Computed values

Task: estimate the r2SCAN result for NdFe₄Al₈ [I4/mmm, no. 139].
Answer: site moments without 4f moments (Nd) -0.08 μB and site moments without 4f moments (Fe) 2.09 μB

Q: What does r2SCAN shifted to the HSE06 gap give for Ag₄(SeO₄)I₂ [Pna2₁, no. 33]?
A: The refractive index at 589 nm (along a) is 2.32, the refractive index at 589 nm (along b) is 2.30 and the refractive index at 589 nm (along c) is 2.27.

Task: estimate the r2SCAN+rVV10 result for C₁₂H₁₀BiBr₃N₂ [P1̄, no. 2].
Answer: mean electron effective mass 4.70 electron masses

Task: estimate the r2SCAN result for La2VIr3P4 [P-4m2].
Answer: states at the Fermi level 0.37 per eV per atom

Q: What does r2SCAN give for LaPd₂GaGe [P4/nmm, no. 129]?
A: The states at the Fermi level per eV per atom of its element (La 5d) is 0.96, the states at the Fermi level per eV per atom of its element (La 4f) is 0.096, the states at the Fermi level per eV per atom of its element (Pd 4d) is 0.33, the states at the Fermi level per eV per atom of its element (Ga 4s) is 0.033, the states at the Fermi level per eV per atom of its element (Ga 4p) is 0.61 and the states at the Fermi level per eV per atom of its element (Ge 4s) is 0.063.

Task: estimate the r2SCAN result for CaPt5P2 [Immm].
Answer: calculated band gap 0.00 eV

Q: What does r2SCAN give for Zr₃AgO [Cmcm, no. 63]?
A: The reflectance (450 nm) is 53 %, the reflectance (550 nm) is 58 %, the reflectance (633 nm) is 58 % and the reflectance (650 nm) is 58 %.

Q: What does r2SCAN give for SrScRuO₆ [P312, no. 149]?
A: The field gradient Vzz (Sr) is -3.60 ×10²¹ V/m², the field gradient's asymmetry (Sr) is 0.00, the quadrupole coupling size (Sr) is 26.5 MHz, the highest NQR line (Sr) is 4.42 MHz, the field gradient Vzz (Sc) is 1.07 ×10²¹ V/m² and the field gradient's asymmetry (Sc) is 0.00.

Task: estimate the r2SCAN+rVV10 result for K₃In₅Se₈ [P422, no. 89].
Answer: band centre from the valence band top (filled shells, Se 4p) -1.86 eV

Q: What does r2SCAN give for ThHfN2Se [P21/m]?
A: The quadrupole coupling size (Hf) is 2825 MHz, the highest NQR line (Hf) is 604 MHz, the field gradient Vzz (Se) is 4.15 ×10²¹ V/m² and the field gradient's asymmetry (Se) is 0.65.

Task: estimate the r2SCAN result for Sr₂BiRhO₆ [C2/m, no. 12].
Answer: distance to the next valence band 0.29 eV

Q: What does r2SCAN+U shifted to the HSE06 gap give for Ca₂CrO₄ [C2, no. 5]?
A: The refractive index at 589 nm (along b) is 2.26, the refractive index at 589 nm (at 34° from c) is 2.38 and the refractive index at 589 nm (at 34° from a) is 2.49.